Simulation summary

Zr4C3H2 (R-3m, no. 166) | r²SCAN | theoretical band-gap energy: 0.00 eV
(H3O)HgF3 (R3c), (11-20) surface | r²SCAN+rVV10 | IE (semilocal DFT): 8.16 eV | electron affinity Eea calculated with a semilocal XC functional: 5.76 eV
V2MnSe3 (P63/mmc, no. 194), Va_{Mn}[0], manganese chemical potential at its upper limit | r²SCAN | energy of formation: 1.22 eV
LaAg35 (P-6m2), dilute La solute | r²SCAN | dopant solution energy: 0.07 eV | dopant solution energy at the solubility limit: 1.25 eV | solute misfit volume ΔV: 19.1 Å³
Ba3C12O2 (P-3m1, no. 164) | r²SCAN | volume: 14.1 Å³ per atom
brannerite-type V2MgO6 (C2/m, no. 12) | r²SCAN | density: 3.65 g/cm^3 | energy relative to the most stable decomposition products: 13 meV/atom | cohesion energy: 5.78 eV/atom
wurtzite-derived BeSiN2 | G0W0 from r²SCAN | theoretical lowest direct G₀W₀ quasiparticle gap including SOC: 7.59 eV | theoretical Eg,dir − Eg (G0W0+SOC): 0.17 eV
BiSrO2Cl (I4mm, no. 107), (001) surface | r²SCAN+rVV10 | surface formation energy: 0.44 J m-2
BiNaS2 (Fd-3m, no. 227) | r²SCAN+rVV10 | G: 30 GPa | Young's modulus E: 75 GPa
Ba12Sr4Ca7GeMo8O48 (Cm, no. 8), (011) surface | r²SCAN (remark: may be polar) | surface formation energy: 1.07 J m-2
Al2In2Zn2AgLi3S10 (P1, no. 1), (011) surface | r²SCAN+rVV10 | surface formation energy: 0.69 J m-2
LuVO3 (Pnma) | HSE | theoretical lowest direct bandgap: 2.44 eV
W2TaAl2LiN6 (C2221, no. 20) | r²SCAN | G: 233 GPa | Young's modulus E: 555 GPa
BaPt4 (R-3m) | revTPSS | E_form: -0.47 eV/atom
NbAlN2 (P63/mmc, no. 194), (10-10) surface | r²SCAN | surface formation energy: 2.48 J m-2
TaTi3Ba2As4O2 (Pmma, no. 51) | r²SCAN | B0: 80 GPa
MgYLi4N3 (C222, no. 21) | r²SCAN | volume: 11.5 Å³ per atom
AlGaNd2O6 (P21/c, no. 14) | HSE (remark: without LO-TO splitting) | top zone-centre optical mode: 734 cm⁻¹
TaGaTe2 (P-6m2, no. 187), (10-11) surface | r²SCAN | surface formation energy: 0.05 J m-2
Al3MnTa2 (R-3m, no. 166), (12-32) surface | r²SCAN | surface formation energy: 2.29 J m-2
A15 Mo3Sn (Pm-3n), (210) surface | r²SCAN | surface formation energy: 2.35 J m-2
RbSc2ThTe2 (P4/mmm) | r²SCAN | net spin moment: 0.00 μ_B/atom
Nb9NaC6Se6 (P-31m, no. 162), (0001) surface | r²SCAN | surface formation energy: 0.28 J m-2
Bi2Ca2O7 (Imma, no. 74) | HSE | theoretical band-gap energy: 1.90 eV